Simulation summary

amorphous form of InGaZnO4, O atom (neighbours Ga at 1.84 Å (which has 4 O), In at 2.17 Å (6 O), In at 2.22 Å (6 O), In at 2.59 Å (6 O); 3.96 Å from the defect) at an O vacancy holding one H (charge +1; as H on metal; the missing O was bonded to 2 Ga and 1 Zn; nearest metals Zn at 2.2 Å, Ga at 2.2 Å, Ga at 2.4 Å, Zn at 2.8 Å and Ga at 3.2 Å) / r2SCAN ΔSCF (remark: not checked against measurements; a learned potential made the glass; without the cell's charged background, about 0.2 eV higher per unit of positive charge) / core-level O 1s binding-energy shift (relative to its element's mean in the defect-free film) -0.10 eV